Crystal & Space group & Case & Functional & Remark & Result \\
\hline
zinc-blende aluminum phosphide & - & substitutional iodine on the phosphorus site & DFT (r2SCAN) & - & unpaired electrons (charge +2) 0.0; unpaired electrons (charge +1) 1; unpaired electrons (charge 0) 0.0; local moment on the I atom (charge +1, in its PAW sphere) 0.00 μB \\
tetragonal barium titanate & - & interstitial platinum & DFT (r2SCAN) & the perfect host is probably unstable at 0 K; the spin is unsure; a lower state may be missing & unpaired electrons (charge +4) 2; unpaired electrons (charge +3) 1; unpaired electrons (charge +2) 0.0; local moment on the Pt atom (charge +4, in its PAW sphere) 0.57 μB; local moment on the Pt atom (charge +3, in its PAW sphere) 0.38 μB \\
HZO & Cmmm, orthorhombic & interstitial cobalt & DFT (r2SCAN) & a lower state may be missing & unpaired electrons (charge +4) 1; unpaired electrons (charge +3) 0.0; unpaired electrons (charge +1) 2; unpaired electrons (charge -1) 0.0; local moment on the Co atom (charge +4, in its PAW sphere) 0.88 μB; local moment on the Co atom (charge +1, in its PAW sphere) 1.90 μB \\
quartz-type germanium dioxide & - & substitutional niobium on the germanium site & DFT (r2SCAN) & the spin is unsure & unpaired electrons (charge +1) 0.0; unpaired electrons (charge 0) 1; unpaired electrons (charge -1) 0.0 \\